DFT results

At the r2SCAN level, Eu5(BO3)3F (Pnma) shows a magnetization of 1.66 T.